Within optPBE-vdW, CsPdC2N2Br (I4/mmm) is found to have a volume of 25.3 Å³/atom. Within WC, a (11-20) slab of CaGa2Ru (No. 166) (10.5 Å thin film) is found to have an average DOS within approximately ±0.2 eV of the Fermi level of 0.534 states/eV per atom. Within HSEsol, a (110) slab of Ca5GeZn4 (No. 123) (5.1 Å thin film) is found to have a work function φ of 2.78 eV. Within HSEsol, AlGaIn2Se6 (No. 15) is found to have a me* of 0.16 m0. Within PET-OMat-S (machine-learned potential), Re substituting for Ru in B2 RuAl (Pm-3m) (1 in 16) is found to have a substitution energy E_sub of 1.13 eV. Within HISS, ordered Sn0.4Si0.2Ge0.4 (No. 8) is found to have an average DOS within approximately ±0.4 eV of the Fermi level of 0.014 states/eV per atom. A W-on-Si substitution in CsCl-type ruthenium monosilicide (No. 221) (substituted fraction x = 1/16) was studied in HSE06 hybrid DFT, where its substitution energy E_sub equals 3.30 eV. GeSc5Se5 (No. 12) was studied in HSE12s, where its average DOS within approximately ±0.4 eV of the Fermi level equals 0.197 states/eV per atom. A two-dimensional crystal of AsSSi (No. 2) (layer count 4) was studied in HLE17 (remark: doubtful: the cell may not be fully relaxed), where its E_vac − E_CBM equals 4.73 eV. Within AM05, WRh3 (P63/mmc) is found to have an average DOS within approximately ±0.4 eV of the Fermi level of 0.716 states/eV per atom. Within r2SCAN meta-GGA, Cd2HgMgTe4 (No. 6) is found to have a calculated max. energy gap near EF of 0.901 eV and a calculated E_LUMO − E_HOMO of 0.901 eV. A Se-on-Br substitution (next to 3 Mn) in Br4FeMn (No. 166) (substituted fraction x = 1/16) was studied in r2SCAN meta-GGA (remark: doubtful: the cells may be in different spin or electronic states, so their differences needn't come from the stated change), where its average DOS within approximately ±0.4 eV of the Fermi level equals 0.389 states/eV per atom.